Computed values

Calculations on a Ga atom (with a share of the trapped electrons; neighbours O at 1.89, 1.89 and 1.95 Å; nearest metal In at 2.88 Å; 1.5 Å from the defect) at an O vacancy (charge 0; the missing O was bonded to 3 In and 1 Ga; nearest metals Ga at 1.5 Å, In at 2.2 Å, In at 2.2 Å, In at 2.8 Å and In at 3.6 Å) in a-In–Ga–Zn–O with cation ratio In:Ga:Zn = 10:1:1 with r2SCAN (remark: not checked against measurements; a learned potential made the glass; the structure isn't a minimum in HSE06; includes a lasting rearrangement of the glass; with the core hole its sign may differ) yield a Ga 1s binding energy shift without final-state effects, relative to the Ga average in the defect-free film of 0.19 eV and an initial-state contribution to the Ga 1s binding energy shift, referenced to the same atom with no defect present of 0.16 eV.
Calculations on N/Cl anion-codoped Pca21 ZrO₂, N on 1.56% and Cl on 1.56% of the anion sublattice (unstressed, Zr₃₂O₆₂NCl simulation cell, uniform polarization switching through a tetragonal intermediate structure) with LDA (remark: not checked against measurements) yield a polarization switching barrier of 43.4 meV per formula unit, an E_reversed − E_initial (dopants fixed in place) of 3.5 meV per formula unit and a ferroelectric polarization P_s along c, half of the total reversal 2P_s of 55.2 μC cm⁻².
Calculations on the Si-Si bond oxidation of SiF₃-Si(SiH₃)₂GeH₃ (SiGe cluster model) by HO₂⁻ in aqueous solution (3 extra explicit H2O, [etchant] = 1 M, multistep oxidation pathway) with r2SCAN-D4/SMD//B3LYP-D4 (remark: this method missed its lab check; the change with temperature is unreliable) yield a log10 of the reaction rate per bond in 1/s from the Eyring equation at 80 °C with 1 M etchant of 7.8.
With TASK on r2SCAN geometries, we obtain for zirconium-doped α-Ga₂O₃ (R-3c), 6.25% Ga-site substitution, 2.6×10²¹ cm⁻³ (neutral dopants on a regular lattice, r2SCAN cell of the dopant-free crystal, SOC off) (remark: the same calculation in HSE06 missed its lab check; dopant states pin the Fermi level, so the carrier count is an estimate) a rigid-band conductivity effective mass of the pure host at the same free-electron density of 0.508 m₀ and a rigid-band unscreened plasma energy of the pristine host at equal electron density of 2.40 eV.
With r2SCAN molecular dynamics, we obtain for the recoil ejection of Ge from the surface of rutile-phase GeO₂(110), bare (Ge atom 1.48 Å below the topmost atom, with 5 Ge-O bonds to the surface, 15.68 eV recoil along the outward surface normal, 1.07 nm² cell, 0 K, single trajectory) a PE gain (t = 77.42 fs) of 11.88 eV, a PE gain (t = 95.42 fs) of 12.67 eV and a PE gain (t = 116.42 fs) of 13.00 eV.
Calculations on a surface Ta atom (bonded to 5 N, and to N of the adsorbate; 0.6 Å below the adsorbate-free surface's top heavy atom) beside intact adsorbed pyrrole on distorted, bare (100) slab of cubic TaN (adsorption density 0.65 nm⁻²) with r2SCAN ΔSCF on r2SCAN+rVV10 geometries (remark: its lab check passed, but had no case like this; the thin slab distorts; the surface is metastable, as it has a lower form; the slab is probably too thin, so it may be 0.4 eV off; its calibration, in a metal, may not carry over) yield a Ta 4f7/2 binding energy (referenced to the Fermi level, calibrated to one measured line) of 23.88 eV.
With DD-RSH-CAM, we obtain for P on Mg's site in MgZn7Se8 (space group F-43m) (an ordered alloy) a nearest-neighbour P–Se distance, charge state +3 of 2.23 Å, a P off-site displacement, q = +3 of 0.00 Å, a nearest-neighbour P–Se distance, charge state +2 of 2.32 Å, a P off-site displacement, q = +2 of 0.03 Å, a nearest-neighbour P–Se distance, charge state +1 of 2.37 Å and a P off-site displacement, q = +1 of 0.13 Å.
With r2SCAN-D4/SMD//B3LYP-D4, we obtain for the aqueous cleavage of the Si-B bond of SiF3-BH3⁻ (a cluster model of boron-doped silicon) by HF (microsolvated by 3 extra waters, 1 mol/L etchant, associative route) (remark: this method missed its lab check) a free energy of activation ΔG_act (25 °C, max. rise from reactants or any prior minimum) of 108.9 kJ/mol and a log10 of the reaction rate per bond in 1/s from the Eyring equation at 25 °C with 1 M etchant of -6.3.
Calculations on the reaction Si2H6(g) → SiH3* + SiH3* (dissociative adsorption; SiH3 goes to the In atom and SiH3 to the As atom) at two bonded surface atoms (bare In and bare As) on clean InAs(110) (1.57 nm² cell) with ωB97M-V//r2SCAN+rVV10 (remark: r2SCAN+rVV10 missed its lab check on barriers) yield a forward reaction barrier from the adsorbed state of 1.61 eV, a transition-state energy relative to the separated reactants of 0.96 eV, a reverse barrier of 2.02 eV and an overall kinetic barrier (largest cumulative energy climb between any state and a later one) of 1.61 eV.
Calculations on the reaction HCOOH* → HCO* + OH* on Ir(211) precovered with 1.6 (MeCp) per nm² (1.82 nm² cell) with harmonic transition-state theory on r2SCAN+rVV10//rev-vdW-DF2 (remark: the same calculation in rev-vdW-DF2 missed its lab check on clean surfaces' barriers) yield a base-10 logarithm of the forward reaction rate constant in s⁻¹ at 200 °C of 7.6, a base-10 logarithm of the forward reaction rate constant in s⁻¹ at 300 °C of 8.4, a base-10 logarithm of the forward reaction rate constant in s⁻¹ at 400 °C of 8.9 and a log10 of the reverse rate coefficient in s⁻¹ per surface site at 300 °C, for unit coverages of the reacting species of -0.3.
With TASK, we obtain for V_O–S complex near the a-SiO₂/a-InGaZnO₄ interface, model 2 (z = 1.3 Å into amorphous InGaZnO₄, with z = 0 at interface 2) (remark: one site in one model; the glass itself may hold the carrier; the passivant doesn't stay bonded at the defect; includes a wider rearrangement of the stack; an unsure charge correction; its depth differs with its charge; the same calculation in HSE06 missed its lab check) a +6/+4 trap level above the valence band edge of amorphous InGaZnO₄ of 0.95 eV.
Calculations on the reaction Sc(Me-amd)Cp2* → Sc(Me-amd)(Cp)* + (Cp)* on Al/Sc-terminated Al3Sc(111) precovered with 3.4 C2H5 per nm² (2.03 nm² cell, Me-amd: N,N'-dimethylacetamidinate) with r2SCAN+rVV10//rev-vdW-DF2 (remark: the same calculation in rev-vdW-DF2 missed its lab check on clean surfaces' barriers; any barrier to entering the layer is left out) yield an E_a,app (from the gas-phase reactant) of 0.30 eV.